Computed values

1. gas-phase reaction YCl3(AsH3) → YCl3 + AsH3: PBE0-D3(BJ) d(Y-As) to the leaving ligand in the reactant 2.989 Å, total Mayer-Wiberg bond order to the leaving ligand 0.45, relaxed stretching force constant of the bond being broken 48 N/m, QTAIM charge of the leaving ligand in the reactant 0.10 e, electronic bond dissociation energy without fragment relaxation 86 kJ/mol